DFT results

compound  symmetry  case  theory  remark  result
SbBO3  P21/m  -  mBJ  -  calculated bandgap energy 4.72 eV
rubidium iodide RbI  P63/mmc  1 GPa, relaxed from P63/mmc  DFT (PBE)  -  elastic stiffness constant C33 23.89 GPa; elastic stiffness constant C44 9.60 GPa
ordered In0.5Ga0.5N  P3m1  under uniaxial strain of +2% in the [11-20] direction  GFN1-xTB (tight binding)  -  atomic volume 15.1 Å³/atom
NbSiCSn  P3m1  -  rev-vdW-DF2  -  ρ 6.268 g/cm³; average nearest-neighbor distance ⟨dNN⟩ 2.273 Å; unit-cell parameter a 3.152 Å; cell length c 23.24 Å; average distance from the Nb site to the atoms in its nearest-neighbour shell 3.012 Å
ordered MoS1.5Se0.5  P3m1  -  GFN1-xTB (tight binding)  doubtful: it relaxed to a cell whose proportions differ from the given one's by over 8%; without LO-TO splitting  ω_max(Γ) 398 cm⁻¹
Sn2SeTe  R-3m  on the lattice of Ge2SeTe  DFT (PBEsol)  -  calculated bandgap energy 0.00 eV
Ag-Au-Cu-Sn compound Ag3AuCu2Sn2  Amm2  (001)-plane biaxial strain: -2.25%  rSCAN  doubtful  strain energy per atom 5.132 meV per atom
ordered In0.5Ga0.5As0.75Sb0.25  R3m  under uniaxial strain of -0.75% in the [0001] direction  SevenNet-l3i5 (machine-learned potential)  -  strain energy per atom 0.346 meV per atom; tension-positive uniaxial stress -0.512 GPa
zirconium iron germanide ZrFe6Ge6  P6/mmm  (11-20)-plane biaxial strain: +2.4%  DFT (PBEsol)  -  calculated bandgap energy 0.00 eV
hafnium zirconium tungsten iodide HfZr2WI12  R-3m  -  PET-MAD-S 1.6 (machine-learned potential)  without LO-TO splitting  ω_max(Γ) 201 cm⁻¹
ordered GaTe0.5Se0.5  -  2D slab, uniaxial ε = -1% along the shortest lattice translation  r2SCAN meta-GGA  -  calculated Eg^dir 1.592 eV
ordered Al0.2Ga0.8  P4/nbm  fixed InGa4 cell  DFT (PBEsol)  -  average nearest-neighbor distance ⟨dNN⟩ 2.738 Å